r2SCAN predicts that orthorhombic ZrRu2O5 (No. 31) has a volume of 11.6 Å³ per atom. r²SCAN+U gives monoclinic LaTi3O6 (No. 9) an energy of formation of -3.22 eV per atom.